DFT results

| formula | symmetry | case | functional | calculated min. direct gap [eV] |
|---|---|---|---|---|
| Ga1 In5 Se5 Te1 | Cm | 2D form, 1L | HSE06+D3 | 2.189 |
| Ba1 Cd1 O1 S1 | P63mc | (11-20) facet, 10.4 Å thick film | PBEsol+D3 | 2.122 |
| BaMgO2 | Pnma | - | HSE06 | 4.854 |
| Cs1 In1 P2 Zn1 | C2/m | (1 1 0) facet, 11.9 Å thick film | PBEsol | 0.756 |
| LaVO4 (lanthanum vanadate) | I41/a | - | HISS | 5.646 |
| GaAlSb2 | Pmn21 | (100) surface, 4.3 Å film | HSE06 | 2.042 |
| N3 W1 Y1 | Ama2 | (0 1 0) facet, 21.7 Å thick film | HSE06 | 2.673 |
| Ga1 In1 O6 W1 | P-421m | (1 0 0) facet, 4.7 Å thick film | HISS+SOC | 4.579 |
| Bi1 Br1 Ca1 S2 | C2/m | (1 0 0) facet, 13.2 Å thick film | HSE06 | 2.073 |
| As1 B5 P2 Sb2 | Imm2 | (0 1 0) facet, 3.4 Å thick film | HISS | 1.843 |
| Al1 Cu1 S1 Se1 | Cc | - | HLE16 | 2.623 |
| Hf1 O8 Si1 Ti2 | Cmm2 | - | LDA | 1.671 |